With r²SCAN, we obtain for Hf2ZrTiWN5 (space group Imm2) a V/N of 11.0 A^3/atom.
Calculations on the (110) surface of Na2S (space group Fm-3m) (6.8 Å film) with PBE yield an IP of 4.50 eV.
Calculations on the Sn<sub>Si</sub> defect (site 2 of 2) in TaTi<sub>3</sub>Si<sub>4</sub> (space group Pmmm) (Sn doping level: 25%) with AM05 yield an electronic density of states near the Fermi level (within about 0.4 eV) of 0.633 states/eV per atom.
Calculations on a neutral Al antisite on the Ga site in Al2GaInN4 (space group Cm) (32-atom cell, from the pure elements) with SevenNet-l3i5 (machine-learned potential) yield a defect formation enthalpy ΔH<sub>f</sub> of -1.88 eV.
Calculations on Fe<sub>2</sub>AsI (space group P4mm) with PBE+D3(BJ) yield a length of lattice vector a of 3.584 Å, a density ρ of 6.687 g/cm³, a ⟨d<sub>NN</sub>⟩ of 2.480 Å and an average layer spacing d<sub>avg</sub> of 6.060 Å.
With PBEsol, we obtain for FeSi-type AuBe an electronic density of states near the Fermi level (within about 0.2 eV) of 0.257 states/eV per atom.
Calculations on tetragonal spinel Cu<sub>2</sub>GeO<sub>4</sub> with PBEsol yield an electronic density of states near the Fermi level (within about 0.4 eV) of 0.512 states/eV per atom.
With SevenNet-l3i5 (machine-learned potential), we obtain for ScInAl<sub>2</sub>O<sub>6</sub> (space group R3) a G<sub>VRH</sub> of 89.46 GPa, a polycrystalline Young's modulus (Hill) of 232.5 GPa, a highest zone-center phonon frequency of the computed cell of 668.0 cm-1, an energy of mixing ΔE<sub>mix</sub> (reference states: ScAlO<sub>3</sub> and InAlO<sub>3</sub>, both in space group R32) of 1.913 meV atom⁻¹, a Hill-averaged Poisson ratio of 0.299 and a longitudinal sound velocity v<sub>l</sub> (polycrystalline) of 8.026 km/s.
Calculations on the (001) surface of lautite (CuAsS) (space group Pnma) (8.0 Å film) with LDA (remark: doubtful: it includes the strain energy of another functional's geometry) yield a surface energy per unit area of 1.25 J/m².
Calculations on a (100) slab of LuNi<sub>2</sub>B<sub>2</sub>C (space group I4/mmm) (d<sub>slab</sub> = 5.2 Å) with PBEsol (remark: doubtful: it includes the strain energy of another functional's geometry) yield a surface energy per unit area of 2.77 J/m².
Calculations on HfTa<sub>2</sub>NbC<sub>4</sub> (space group C2/m) with PBEsol (remark: without LO-TO splitting) yield a highest phonon wavenumber at q = 0 (without LO–TO splitting) of 689 cm-1.
With r²SCAN+D3(BJ), we obtain for an isolated sheet of Hf<sub>2</sub>SnS<sub>6</sub> (space group C2/m) (thickness 1 layer) a conduction band minimum below the vacuum level of 5.44 eV.
Calculations on a (10-10) slab of Tl<sub>2</sub>As<sub>2</sub>TiS<sub>6</sub> (space group P-3) (d<sub>slab</sub> = 5.7 Å) with r²SCAN yield an IP of 5.12 eV.
With PBE, we obtain for a (11-20) slab of HgSnCO (space group R3m) (d<sub>slab</sub> = 10.9 Å) a conduction band minimum below the vacuum level of 4.92 eV.
With PBE, we obtain for NiCuAl<sub>2</sub> (space group P4/mmm) a length of lattice vector a of 2.928 Å, a cell parameter along the c axis of 5.919 Å, a density ρ of 5.768 g/cm³, a ⟨d<sub>NN</sub>⟩ of 2.526 Å and a shortest interatomic distance of 2.506 Å.
With PBEsol, we obtain for the neutral Vac<sub>Mg</sub> defect (site 1 of 2) in Mg<sub>2</sub>CdZn<sub>3</sub>Se<sub>6</sub> (space group P3m1) (periodic cell with 36 atoms) (remark: doubtful: the moment doesn't fit the electron count, so bands are partly filled on this k-mesh) a theoretical largest gap near E<sub>F</sub> of 1.073 eV and a theoretical ε(lowest unoccupied) − ε(highest occupied) of 0.000 eV.